First-principles data

Measurements on HfN (Fm-3m) find a density of 14 g/cm³ (theoretical density). Measurements on HfN (NaCl type, Fm-3m) find a cohesive energy of 7.99 eV per atom. At the r²SCAN level, HfN in P63/mmc shows a density of 13.76 g/cm³, a cohesive energy of 7.44 eV/atom and a states at Fermi level of 0.22 per eV per atom.

When CrCl2 (Pnnm) is measured, the density is 2878 kg/m³ (298 K) and the cohesive energy is 3.58 eV per atom (heats of formation). According to GGA-PBE, CrCl2 in #139 has a density of 2.43 g/cm³, an energy above competing phases of 117 meV/atom and a cohesive energy of 3.26 eV/atom.

At the r2SCAN+rVV10 level, K2MnPt3Se6 in #166 shows a density of 6.73 g/cm³, an energy above competing phases of 44 meV/atom and a cohesive energy of 4.09 eV/atom.

Experiment gives As (R-3m) a cohesive energy of 69 kcal/mol. Experiment gives As (α, R-3m) a density of 5.727 g/cm³ (293 K). At the r2SCAN+rVV10 level, As in #164 shows a density of 6.23 g/cm³, an energy above competing phases of 224 meV/atom, a cohesive energy of 2.84 eV/atom and a states at Fermi level of 0.44 per eV per atom.

At the r²SCAN level, BaSrZrO4 in C2/m shows a density of 5.56 g/cm³, an energy above competing phases of 43 meV/atom and a cohesive energy of 6.36 eV/atom.

At the r2SCAN+rVV10 level, KPdAlCl6 in P-1 shows a density of 2.53 g/cm³, an energy above competing phases of 54 meV/atom and a cohesive energy of 3.46 eV/atom.

At the GGA-PBEsol level, LaMn2Ge2 in #139 shows a density of 7.49 g/cm³ and a states at Fermi level of 0.63 per eV per atom.

At the r2SCAN+U+rVV10 level, FeGeF8 in #31 shows a density of 3.93 g/cm³ and an energy above competing phases of 47 meV/atom.

At the r2SCAN+rVV10 level, Tl3SbSe4 in #217 shows a density of 7.17 g/cm³, an energy above competing phases of 28 meV/atom and a cohesive energy of 2.93 eV/atom.

At the r²SCAN level, Rb2AgF6 in #139 shows a density of 4.12 g/cm³ and a cohesive energy of 3.08 eV/atom.

At the r2SCAN+rVV10 level, PrThSbS in #186 shows a density of 7.76 g/cm³, an energy above competing phases of 86 meV/atom and a states at Fermi level of 0.23 per eV per atom.

At the r2SCAN+rVV10 level, KMo3S3 in P63/m shows a density of 4.85 g/cm³, an energy above competing phases of -81 meV/atom and a cohesive energy of 4.96 eV/atom.

According to r²SCAN, La2Zr3Si4 in P21/c has a density of 5.63 g/cm³, an energy above competing phases of 21 meV/atom, a cohesive energy of 5.70 eV/atom and a states at Fermi level of 0.67 per eV per atom.

According to r²SCAN, Mn2HgPo4 in Fd-3m has a density of 8.36 g/cm³, an energy above competing phases of 24 meV/atom, a cohesive energy of 2.41 eV/atom and a states at Fermi level of 0.44 per eV per atom.

In experiments on Ti3O5 (monoclinic, C2/m), the density is 4.24 g/cm³ (theoretical density) and the cohesive energy is 6.5978 eV per atom (0 K). According to r²SCAN, Ti3O5 in #12 has a density of 4.36 g/cm³, an energy above competing phases of 21 meV/atom, a cohesive energy of 6.74 eV/atom and a states at Fermi level of 0.37 per eV per atom.

As measured, PdAl (Pm-3m) has a density of 7.812 g/cm³ (cubic, phase stable above 1128 K, X-ray). At the r²SCAN level, CsCl-type PdAl shows a density of 7.80 g/cm³, an energy above competing phases of 35 meV/atom, a cohesive energy of 4.74 eV/atom and a states at Fermi level of 0.30 per eV per atom.

According to r²SCAN, ThHfO4 in C2/c has a density of 9.69 g/cm³, an energy above competing phases of 55 meV/atom and a cohesive energy of 7.89 eV/atom.

Experiment gives LuCuSe2 (trigonal, P-3) a density of 7.35 g/cm³ (X-ray). According to r2SCAN+rVV10, LuCuSe2 in P3m1 has a density of 7.48 g/cm³, an energy above competing phases of 14 meV/atom and a cohesive energy of 4.87 eV/atom.

At the r²SCAN level, Be2OF2 in #187 shows a density of 2.75 g/cm³, an energy above competing phases of 76 meV/atom and a cohesive energy of 5.63 eV/atom.

At the r²SCAN level, Tl4MnS3 in #156 shows a density of 6.79 g/cm³, an energy above competing phases of 30 meV/atom and a cohesive energy of 3.13 eV/atom.

According to r2SCAN+rVV10, Li2HgSBr2 in Cmc21 has a density of 4.49 g/cm³, an energy above competing phases of 32 meV/atom and a cohesive energy of 2.88 eV/atom.

According to r²SCAN, RbScCl3 in #194 has a density of 2.88 g/cm³, a cohesive energy of 3.98 eV/atom and a states at Fermi level of 0.33 per eV per atom.

According to GGA-PBE, ScCrFeB6 in Imm2 has a density of 4.68 g/cm³, an energy above competing phases of 76 meV/atom, a cohesive energy of 6.14 eV/atom and a states at Fermi level of 0.40 per eV per atom.

According to r²SCAN, TlAuS2 in #100 has a density of 7.61 g/cm³ and a cohesive energy of 3.08 eV/atom.